Computed values

Al$_{3}$P$_{2}$As (Imm2), using the Ga$_{3}$P$_{2}$As cell parameters by DFT (PBEsol) -> hole mass (harmonic mean over directions) 0.352 m_e
GeSi$_{2}$O$_{6}$ (C2/c), using the SnSi$_{2}$O$_{6}$ cell parameters by DFT (PBEsol) (remark: doubtful) -> hole mass (harmonic mean over directions) 3.576 m_e
Sc$_{2}$O$_{3}$ (R3m), uniaxial [11$\bar{2}$0] strain of +1.2% by DFT (PBE) -> hole mass (harmonic mean over directions) 0.959 m_e, energy relative to the unstrained cell 0.680 meV/atom, uniaxial stress, positive in tension 1.520 GPa
KCuHgI4 (P222) by DFT (PBE) (remark: doubtful) -> hole mass (harmonic mean over directions) 1.734 m_e
W3MoO12 (Cm), -1.2% uniaxial strain along [100] by DFT (PBEsol) (remark: doubtful) -> hole mass (harmonic mean over directions) 1.656 m_e
Ba$_{4}$PdO$_{6}$ (R$\bar{3}$c), (10$\bar{1}$0) in-plane biaxial strain of +2.4% by DFT (PBE) -> hole mass (harmonic mean over directions) 1.451 m_e, energy relative to the unstrained cell 7.757 meV/atom, mean in-plane stress, positive in tension 2.963 GPa
YScGa2O6 (P-3m1), -3% biaxial strain in the (10-10) plane by DFT (PBEsol) -> hole mass (harmonic mean over directions) 1.108 m_e, energy relative to the unstrained cell 18.52 meV/atom, mean in-plane stress, positive in tension -8.454 GPa
MgGeO2 (P4/nmm) by r²SCAN+rVV10 (remark: doubtful) -> hole mass (harmonic mean over directions) 1.136 m_e
BaCaF$_{4}$ (P4/mmm), (001) in-plane biaxial strain of +2% by DFT (LDA) (remark: doubtful) -> hole mass (harmonic mean over directions) 2.304 m_e
SnSi3O8 (P3), -1.5% biaxial strain in the (0001) plane by DFT (PBEsol) -> hole mass (harmonic mean over directions) 2.371 m_e, energy relative to the unstrained cell 1.874 meV/atom, mean in-plane stress, positive in tension -0.838 GPa
LaScNb2O8 (I-4), +3% uniaxial strain along [001], other dimensions held by mBJ (remark: doubtful) -> hole mass (harmonic mean over directions) 1.998 m_e
InGa3O6 (Cm) by LAK (remark: doubtful) -> hole mass (harmonic mean over directions) 0.825 m_e
Al2 Ga1 N4 Y1 (P3m1), lattice parameters set to InGaAl2N4 values by DFT (PBE) -> hole mass (harmonic mean over directions) 0.770 m_e
Li$_{4}$AgF$_{5}$ (C2/m), +1.5% biaxial (001) strain at constant perpendicular cell length by DFT (PBE) (remark: doubtful) -> hole mass (harmonic mean over directions) 8.486 m_e
Ge$_{4}$InBi$_{3}$Te$_{10}$ (Pm) by DFT (r2SCAN) (remark: doubtful: the gap is so narrow that the bands may be inverted) -> hole mass (harmonic mean over directions) 0.274 m_e
monoclinic Cd$_{3}$TeO$_{6}$ by DFT (PBEsol) (remark: doubtful) -> hole mass (harmonic mean over directions) 1.643 m_e